Simulation summary

Calculations on an In atom (bonded to 5 O; to 6 O without the defect; 3.53 Å from the defect) at interstitial H (charge -1; as a hydroxyl; nearest metals Zn at 2.6 Å, Zn at 2.7 Å, Zn at 2.8 Å, In at 2.9 Å and In at 3.3 Å) in non-crystalline InGaZnO$_4$ formed by cooling at 270 kelvin per picosecond with HSE06 on r2SCAN geometries (remark: such values missed their lab check, which had only other elements; a learned potential made the glass; metals trap two of the electrons, and in HSE06 such forms are almost never as stable as charge +1; includes a lasting rearrangement of the glass) yield a quadrupole coupling C_Q of ¹¹⁵In of -330 MHz.